Task: estimate the MS2 result for ordered MoSe0.5Te1.5 (Pm, monoclinic).
Answer: electronic DOS in a window of about ±0.4 eV centered on the Fermi energy 0.311 states/eV per atom

Q: What does rev-vdW-DF2 give for a substitutional gallium impurity at the tin site in ordered Sn0.5Ge0.5Se2 (P-3m1, trigonal) (substituted fraction x = 1/4)?
A: The electronic DOS in a window of about ±0.4 eV centered on the Fermi energy is 0.468 states/eV per atom.